Q: What does PET-MAD-S 1.6 (machine-learned potential) give for Hf4GaGeSi2 (P-6m2, no. 187) (remark: without LO-TO splitting)?
A: The top optical phonon is 388 cm-1.